First-principles data

## F-43m 3C-SiC with P impurities filling 3.12% of the C sites (N_P = 1.5×10²¹ cm⁻³), without spin-orbit coupling, periodic arrangement of neutral dopant atoms, undoped bulk r2SCAN cell dimensions
LAK on r²SCAN geometries results
remark: not checked against measurements
no. of mobile electrons per dopant atom: 1

## zinc-blende SiC (3C, F-43m) containing 7.6×10²⁰ N atoms/cm³ in place of 1.56% of the C atoms, without spin-orbit coupling, periodic arrangement of neutral dopant atoms, undoped bulk r2SCAN cell dimensions
r2SCAN meta-GGA results
remark: not checked against measurements
no. of mobile electrons per dopant atom: 1

## SnO2 (P42/mnm) doped on the O site at an atomic ratio F/(F + O) = 1.04% (5.7×10²⁰ cm⁻³), without spin-orbit coupling, periodic arrangement of neutral dopant atoms, undoped bulk r2SCAN cell dimensions
TASK on r²SCAN geometries results
remark: not checked against measurements
no. of mobile electrons per dopant atom: 1

## SnO2 (P42/mnm) with Ta on 6.25% of the Sn sites (1.7×10²¹ cm⁻³), periodic array of neutral dopants, at the undoped r2SCAN lattice, no spin-orbit coupling
LAK on r²SCAN geometries results
remark: not checked against measurements; one dopant per cell can't show mixed charge states; dopant states pin the Fermi level, so the carrier count is an estimate
no. of mobile electrons per dopant atom: 0.77

## substitutional Ge_(1−x)As_x (Fd-3m, x = 3.12%, [As] = 1.4×10²¹ cm⁻³), periodically doped with neutral impurities, r2SCAN cell parameters from before doping, excluding SOC, CB edge read at the L point
r2SCAN meta-GGA results
remark: not checked against measurements
no. of mobile electrons per dopant atom: 1

## Si3Ge (P-4m2) doped with arsenic to 2.5×10²⁰ cm⁻³ (2.08% of the germanium sites), atomically ordered alloy, neutral dopants on a regular lattice, r2SCAN cell of the dopant-free crystal, SOC off
r2SCAN meta-GGA results
remark: not checked against measurements
no. of mobile electrons per dopant atom: 1

## F-43m 3C-SiC with P impurities filling 6.25% of the C sites (N_P = 3.0×10²¹ cm⁻³), without spin-orbit coupling, periodic arrangement of neutral dopant atoms, undoped bulk r2SCAN cell dimensions
HSE06 on r²SCAN geometries results
remark: not checked against measurements
no. of mobile electrons per dopant atom: 1
calculated undoped host band gap: 2.223 eV

## ZnO (P63mc) with Mo on 2.78% of the Zn sites (1.2×10²¹ cm⁻³), periodic array of neutral dopants, at the undoped r2SCAN lattice, site symmetry 3m, no spin-orbit coupling
LAK on r²SCAN geometries results
remark: not checked against measurements; one dopant per cell can't show mixed charge states
no. of mobile electrons per dopant atom: 2

## InGaZnO4 (R3m) with Ti on 25% of the Zn sites (3.1×10²¹ cm⁻³), crystal with Ga and Zn in separate layers, periodic array of neutral dopants, at the undoped r2SCAN lattice, no spin-orbit coupling
HSE06 on r²SCAN geometries results
remark: not checked against measurements; one dopant per cell can't show mixed charge states; dopant states pin the Fermi level, so the carrier count is an estimate
no. of mobile electrons per dopant atom: 0.87

## SiGe (F-43m) with P on 6.25% of the Ge sites (1.5×10²¹ cm⁻³), ordered alloy, periodic array of neutral dopants, at the undoped r2SCAN lattice, no spin-orbit coupling
LAK on r²SCAN geometries results
remark: not checked against measurements
no. of mobile electrons per dopant atom: 1

## As-substituted 4H-SiC (P63mc, dopant concentration 7.6×10²⁰ cm⁻³, 1.56% of C positions), r2SCAN cell dimensions of the dopant-free crystal, periodic neutral dopants, h site 4-fold coordinated by Si, local point group 3m, spin-orbit effects excluded
LAK on r²SCAN geometries results
remark: not checked against measurements; another form is close in energy, and other methods may prefer it
no. of mobile electrons per dopant atom: 1

## In2O3:H (Ia-3, 4.17% of O sites, [H] = 1.9×10²¹ cm⁻³), without spin-orbit coupling, periodic arrangement of neutral dopant atoms, undoped bulk r2SCAN cell dimensions
r2SCAN meta-GGA results
remark: not checked against measurements
no. of mobile electrons per dopant atom: 1